Simulation summary

Crystal & Symmetry & Case & Method & Computed bandgap energy [eV] \\
\hline
ZrTiCo2Ni12 & No. 139 & - & PBEsol & 0.00 \\
RuNi & No. 156 & (11-20) face, 5.2 Å film & HSE06 & 0.00 \\
LaCu2InO4 & No. 164 & (11-20) face, 7.2 Å film & HSE06 & 1.96 \\
ScTiNi & No. 189 & (10-10) face, 3.6 Å film & r2SCAN & 0.00 \\
PdNiGe & P21/m & - & PBEsol+DMFT & 0.00 \\
HgZn4Se3Te2 & C2 & - & HSE06 & 1.26 \\
Ba2Pt2Au2BiAsSb2 & No. 6 & - & MS0 & 0.00 \\
Hf3NbCN2 & No. 44 & (010) face, 4.5 Å film & HSE06 & 0.00 \\